Calculated properties

* Ba₅La₃S₈ (space group R3̄m), Cs_Ba (site 2 of 3), 1 of 10 replaced: WC (remark: doubtful: it includes the strain energy of another functional's geometry) ΔE_sub 1.85 eV
* MgGa (space group Cmcm), In_Mg, 1 of 12 replaced: SevenNet-l3i5 (machine-learned potential) ΔE_sub 0.32 eV
* In₂GeGa₂Te₅ (space group Cm), Al_Ga (site 2 of 2), 1 of 6 replaced: DFT (LDA) (remark: doubtful: it includes the strain energy of another functional's geometry) ΔE_sub -0.27 eV
* C54 TiSi2 (space group Fddd), In substituting for Ti, 1 in 12: DFT-PBEsol ΔE_sub 4.41 eV
* La2PtPd3Al4 (space group P-4m2), Ni substituting for Al (site 2 of 3), 1 in 16: DFT-r2SCAN ΔE_sub 1.39 eV
* ZnIn₂S₂Se₂ (space group P1), P_Se (site 2 of 2), 1 of 10 replaced: r²SCAN+D4 (remark: doubtful: it includes the strain energy of another functional's geometry) ΔE_sub 1.97 eV
* Li2HfCl6, S substituting for Cl in a sheet, 1 in 24: DFT-r2SCAN ΔE_sub 3.07 eV
* filled skutterudite LaRu₄As₁₂ (space group Im3̄), Pb_As, 1 of 24 replaced: rev-vdW-DF2 (remark: doubtful: it includes the strain energy of another functional's geometry) ΔE_sub 1.71 eV
* pyrite-type platinum dinitride, Ir_Pt, 1 of 8 replaced: DFT-r2SCAN ΔE_sub 0.28 eV
* Mg₂Cd₃S₄Se (space group Imm2), P_S (site 2 of 4), 1 of 20 replaced: DFT-PBEsol ΔE_sub 2.57 eV
* NaGaGeS4 (space group I-4), Fe substituting for Ge, 1 in 4: DFT-HSE06 ΔE_sub 1.17 eV
* alpha-yttrium sulfofluoride (space group P4/nmm), As_S, 1 of 8 replaced: DFT-HSE06 ΔE_sub 3.38 eV
* Nb₄Mo₅ (space group I4/mmm), Hf_Nb, 1 of 12 replaced: optB86b-vdW (remark: doubtful: it includes the strain energy of another functional's geometry) ΔE_sub 0.19 eV
* TiRhPdGa (space group I4̄m2), Sn_Ga, 1 of 8 replaced: DFT-HSE06 ΔE_sub 0.80 eV
* dititanium carbide (space group Fd3̄m), Ge_Ti, 1 of 32 replaced: DFT-HSE06 (remark: doubtful: it includes the strain energy of another functional's geometry) ΔE_sub 3.06 eV
* 6H-Ba₄Ta₂O₉ (space group P6₃/m), S_O (5-fold site), 1 of 18 replaced: optB86b-vdW (remark: doubtful: it includes the strain energy of another functional's geometry) ΔE_sub 2.99 eV
* LaCu2Sb2Se2O4 (space group I4/mmm), Co substituting for Cu, 1 in 8: DFT-r2SCAN (remark: doubtful: it includes the strain energy of another functional's geometry) ΔE_sub -0.12 eV
* ScZr12Zn3 (space group P4/mmm), Hf substituting for Zr (site 3 of 5), 1 in 24: DFT-HSE06 ΔE_sub 0.13 eV
* BaGe₂As₂ (space group P4₂mc), Te_As, 1 of 16 replaced: MACE-MPA-0 (machine-learned potential) ΔE_sub -0.27 eV
* Ti5Si3 (space group P63/mcm), Hf substituting for Ti (8-fold site), 1 in 30: DFT-PBEsol ΔE_sub 0.69 eV
* Y₆RhTe₂ (space group P31m), Cl_Te, 1 of 6 replaced: DFT-HSE06 ΔE_sub 1.02 eV
* Li₂BeSiTe₄ (space group I4̄), B_Be, 1 of 4 replaced: DFT-PBEsol ΔE_sub 2.67 eV
* CuAu-type NbIr, Cd_Ir, 1 of 16 replaced: DFT-PBEsol ΔE_sub 1.48 eV
* stannite Cu₂HgGeS₄, Zn_Cu, 1 of 8 replaced: r²SCAN+rVV10+SOC (remark: doubtful: it includes the strain energy of another functional's geometry) ΔE_sub 0.12 eV